DFT results

| Formula | Symmetry | Functional | Remark | Formation energy [eV per atom] |
|---|---|---|---|---|
| Pt3NiGeSi3 | Pm | r2SCAN | doubtful: it includes the strain energy of another functional's geometry | -0.6 |
| Pb3HgSe4 | R-3m | PBE | - | -0.4 |